Calculated properties

According to PBEsol, chalcopyrite-type CuN$_2$P ([001] axis strained uniaxially by -1.6%) has a cell volume per atom of 9 Å^3/atom.

At the WC level, Mn$_2$N [Pnnm] ((001) plane strained biaxially by +2%) shows an electronic DOS in a window of about ±0.2 eV centered on the Fermi energy of 0.617 states/eV per atom, a spin polarisation near the Fermi level of -17.51 % and a maximum local spin moment of 2.293 μ_B. Experiment gives unstrained Mn2N (ξ-Fe2N type, Pbcn) an ordered moment of 1.4 μB (for Mn, 230 K, neutron diffraction).

At the PBEsol level, CCoFe$_2$Y [P4/mmm] (remark: doubtful: the cell is unstable against strain in DFT) shows a bulk modulus of 192 GPa.

According to PBEsol+SOC, HfOs4Zn2Ge [P4/mmm] has an electronic DOS in a window of about ±0.2 eV centered on the Fermi energy of 0.828 states/eV per atom.

According to r2SCAN, Al2O3 [Pbcn] has a crystal density of 4.081 g/cm³, a mean NN distance of 1.857 Å, a lattice parameter along the a axis of 7.012 Å, a cell parameter along the b axis of 4.796 Å, a lattice parameter c of 4.935 Å and a mean bond length between the Al site and its 6 nearest neighbours of 1.924 Å. In the lab, Al2O3 (phase not stated) shows a density of 3.97 g/cm³ (298 K, fibers).

At the r2SCAN+rVV10 level, SnVPt2Se8 [P2/m] shows a lattice parameter along the a axis of 6.478 Å, a cell parameter along the b axis of 3.704 Å, a lattice parameter c of 11.16 Å, a crystal density of 7.388 g/cm³, a mean NN distance of 2.535 Å and an angle β between the conventional lattice vectors a and c of 90.17 °.

According to r2SCAN, Co3Pt2Fe3 [R-3m] has a crystal density of 11.94 g/cm³, a mean NN distance of 2.531 Å, a lattice parameter along the a axis of 4.162 Å, a lattice parameter c of 20.43 Å and a mean bond length between the Fe site and its 8 nearest neighbours of 2.550 Å.

At the PET-OMAD-S (machine-learned potential) level, BiS$_4$Tl$_2$Y [P$\bar{1}$] shows a cell volume per atom of 25 Å^3/atom.

According to r2SCAN, Sb2S2Se [I41md] (remark: doubtful: it includes the strain energy of another functional's geometry) has an enthalpy of formation of -0.1 eV/atom.

At the LDA level, SeSn [P6$_3$/mmc] (keeping the SnS lattice) shows a calculated energy band gap of 0.0 eV. Measurements on unstrained SeSn (B29, Pnma) find a band gap of 0.88 eV.

According to r2SCAN, C$_5$Si$_2$Ti$_2$W [R3m] (external pressure of 5 GPa) has a change in cell volume of -2.334 %.

At the HSE06 level, Ag$_4$CaMgS$_8$Si$_2$ [Amm2] shows a calculated lowest direct bandgap of 2.691 eV.